Calculated properties

G₀W₀@r2SCAN + r2SCAN relaxation energies predicts that a Ru interstitial in monoclinic hafnium dioxide (space group No. 14) (remark: a lower state may be missing; less sure for a partly filled d or f shell; an unsure finite-size correction; the host's gap may be too narrow; not converged with the cell's size; not checked against measurements) has a (3+/2+) thermodynamic transition level above the valence band edge of 1.91 eV.
B3LYP-D4/C-PCM predicts that the transition state in the aqueous cleavage of the Y-O bond of Y(OH)F(H2O)-OY(OH)2(H2O) (a cluster model of Y2O3) by acid hydrolysis with H3O⁺ (3 further explicit waters, etchant at 1 mol/L, hydrolysis; at this point: Y-O breaks) has an interatomic distance r(Y-O) for the bond to the departing group of 3.074 Å and an imaginary frequency magnitude of 111 cm-1.
ωB97M-V without VV10//ωB97X-D3(BJ) predicts that gaseous MoCl2(OH) (name: dichloro(hydroxo)molybdenum) has an electric dipole moment of 2.25 D.
B2GP-PLYP-D3(BJ)//ωB97X-D3(BJ) gives the gas-phase dissociative electron attachment e⁻ + Mn(MeCp)(CO) → Mn(CO)⁻ + MeCp (remark: not checked against measurements; spin-contaminated) a 0 K thermochemical threshold energy of 2.57 eV.
B3LYP-D4/C-PCM with no outer waters predicts that aqueous-phase [WO2(C2H5O2)(OH)(H2O)] (distorted octahedral, singlet, ligand bound by 1 alcohol O and 1 alcohol OH, protonated at coordinated alcohol O; ligand, in any protonation state: ethylene glycol) has a bond length from W to the ligand's alcohol O of 1.936 Å, a bond length from W to the ligand's alcohol OH of 2.359 Å, a W–O(oxo) bond distance of 1.739 Å, a W–OH bond length of 1.935 Å and a W–O distance to the aqua ligand of 2.388 Å.
harmonic transition-state theory on optB88-vdW//rev-vdW-DF2 gives the reaction HCl* → Cl* + H* on Al-terminated Al3Ta(110) (remark: the same calculation in rev-vdW-DF2 missed its lab check on barriers) a log10 k_fwd (s⁻¹) at 200 °C of 11.2, a log10 k_fwd (s⁻¹) at 300 °C of 11.3, a log10 k_fwd (s⁻¹) at 400 °C of 11.5 and a common logarithm of the reaction probability per molecule striking the surface from the gas at 300 °C of -0.3.
HSE06-D3(BJ)//r2SCAN+rVV10 gives tricarbonyl(2,3-dimethylbutadiene)ruthenium adsorbed on a full inhibitor layer of trimethoxy(propyl)silane (bound by Si(nPr)(OMe)3 + H* → SiC5H13O2* + CH4O; 2.8 per nm²), less one molecule per cell, on a-SiO2 (4.1 OH/nm²) (supercell area of 1.45 nm²) (remark: not checked against measurements; one patch of a glass that a learned potential made; the slab has a lower form) a ΔE_ads for the molecularly adsorbed state (negative = stable) of -0.93 eV.
HSE06 on r2SCAN geometries gives Si3Ge (P-4m2) with B on 4.17% of the Si sites (1.5×10²¹ cm⁻³) (ordered alloy, periodic array of neutral dopants, site beside 4 Si, at the undoped r2SCAN lattice, site symmetry -42m, no spin-orbit coupling) (remark: not checked against measurements; another form is close in energy, and other methods may prefer it) an EF depth below EV (undoped host in the RBA, same hole density p) of 0.423 eV and a g(EF) of the undoped host in the rigid-band model at equal hole concentration of 5.9e+21 per eV per cm³.
HSE predicts that wurtzite ZnO with Li on 25% of the cation sites and Ga on 25% of the cation sites (stress-free, one quasi-random Zn24Li12Ga12O48 cell) (remark: not checked against measurements) has a c-axis longitudinal speed of sound under open-circuit conditions of 6.19 km/s.
RPBE//rev-vdW-DF2 gives Ni(CH3CH(CH3)NC(CH2)NCH(CH3)CH3)(iPr-amd) adsorbed on Ni/Si-terminated NiSi(111) (iPr-amd: N,N'-diisopropylacetamidinate) (remark: the same calculation in rev-vdW-DF2 missed its lab check; some starts fell apart, so it may be short-lived) an E_f (vs. Ni(s), CH4(g), NH3(g), H2(g)) of 18.03 eV.
rev-vdW-DF2//r2SCAN+rVV10 predicts that the reaction HfCp(NMe2)3 → C11H22HfN3* + H* (by C-H scission; HfCp(NMe2)3 = (cyclopentadienyl)tris(dimethylamido)hafnium) at a full inhibitor layer of acetylacetone (enol) (bound by Hacac → C5H7O2* + ½ H2; 2.5 per nm²) on clean Ru(0001) surface (supercell area of 1.57 nm²) (remark: not checked against measurements; the inhibitors move aside, over an unknown barrier) has an energy of the transition state with respect to the separated reactants of 0.60 eV, a barrier height measured from the adsorbed state of 1.46 eV, a transition-state energy difference between the inhibited and uninhibited surfaces (inhibited − uninhibited, each at its best site) of 2.93 eV and a final-state energy with products adsorbed, relative to reactants at infinite separation of 0.33 eV.
transition-state theory on r2SCAN+rVV10 predicts that the reaction Hf(NMe2)4 → Hf(NMe2)3* + NMe2* (Hf(NMe2)4 = tetrakis(dimethylamido)hafnium) at a full inhibitor layer of ethanol (bound by EtOH → C2H5O* + ½ H2; 4.7 per nm²) on clean Cu(111) surface (cell footprint 1.48 nm², gas pressure set to 10 Pa) (remark: not checked against measurements; from a constrained structure, not a true saddle; includes a rearrangement of the surface; the inhibitors move aside, over an unknown barrier; with estimated vibrations) has a log10 of the prefactor of the reaction from the adsorbed state in s⁻¹ at 250 °C of 9.9 and a log k (base 10, k in s⁻¹) for the surface reaction from the adsorbed state at 250 °C of -3.0.
vdW-DF2 predicts that Zr(NMe2)4 adsorbed on TiN(111), with a full layer of O in the places of the next N (adsorbed without dissociation, 0.68/nm²) (remark: partly dissociated, with a bond stretched by over 18%; an idealized termination; at best metastable, as a reacted form is lower in r2SCAN+rVV10; a bond of the surface opens) has a shortest adsorbate–surface N–Ti distance of 2.01 Å.
rev-vdW-DF2 gives SiH/Mo5Si3(110) (Si-terminated) a shortest Si-Mo distance (adsorbate Si, surface Mo) of 2.44 Å, a nearest-neighbor distance from adsorbate Si to surface Si of 2.52 Å and a r(Si–H) within the adsorbate of 1.50 Å.
B2GP-PLYP-D3(BJ)//ωB97X-D3(BJ) gives the electron-impact fragmentation of TaH2Cl2 gas into the cation TaHCl2⁺ and the atomic anion H⁻ (remark: not checked against measurements) a 0 K thermochemical threshold energy of 10.19 eV.
RPBE//rev-vdW-DF2 gives an adlayer of atomic C on Al-terminated θ-CuAl2(001) (1.46 nm² cell) (remark: not checked against measurements; the surface itself rearranges; at best metastable in rev-vdW-DF2) an integral formation energy per adsorbate at 12.3 nm⁻², CH4(g)/H2(g) references of 2.63 eV.